Computed values

Calculations on Zn on Si's site next to a vacancy of Si in diamond cubic Si (Fd-3m) (charge -1, spin 1/2, about Cs symmetry, nucleus: Si with 3 Si at 2.36 to 2.39 Å and 1 Zn at 2.78 Å, with the most spin) with PBEsol on HSE06 geometries (remark: the isotropic part lacks core polarization) yield an isotropic ²⁹Si hyperfine coupling a of -196 MHz and an axial ²⁹Si hyperfine coupling b (A∥ = a + 2b) of -13.5 MHz.